Calculated properties

## tetragonal TiNbPd in #129
r2SCAN meta-GGA results
main component Vzz of the EFG tensor at Ti: -0.38 ×10²¹ V/m²
asymmetry parameter of the electric field gradient at Ti: 0.00
size of the Ti NMR quadrupolar coupling CQ: 2.24 MHz
highest Ti NQR frequency: 0.480 MHz
main component Vzz of the EFG tensor at Nb: 5.30 ×10²¹ V/m²
asymmetry parameter of the electric field gradient at Nb: 0.00

## rhombohedral K3Y3RhO8 in #166
r2SCAN meta-GGA results
main component Vzz of the EFG tensor at K: -4.88 ×10²¹ V/m²
asymmetry parameter of the electric field gradient at K: 0.11
size of the K NMR quadrupolar coupling CQ: 7.12 MHz
highest K NQR frequency: 3.57 MHz
main component Vzz of the EFG tensor at Y: 13.5 ×10²¹ V/m²
asymmetry parameter of the electric field gradient at Y: 0.21

## Ce(HPO3)2 in P-3m1
r2SCAN+rVV10 results
main component Vzz of the EFG tensor at Ce: 9.96 ×10²¹ V/m²
asymmetry parameter of the electric field gradient at Ce: 0.00
main component Vzz of the EFG tensor at H: 1.72 ×10²¹ V/m²
asymmetry parameter of the electric field gradient at H: 0.00
size of the H NMR quadrupolar coupling CQ: 0.119 MHz
highest H NQR frequency: 0.089 MHz

## monoclinic RbCaPO4 in #11
r2SCAN meta-GGA results
main component Vzz of the EFG tensor at Rb: 3.22 ×10²¹ V/m²
asymmetry parameter of the electric field gradient at Rb: 0.70
size of the Rb NMR quadrupolar coupling CQ: 10.4 MHz
highest Rb NQR frequency: 5.61 MHz
main component Vzz of the EFG tensor at Ca: 1.82 ×10²¹ V/m²
asymmetry parameter of the electric field gradient at Ca: 0.13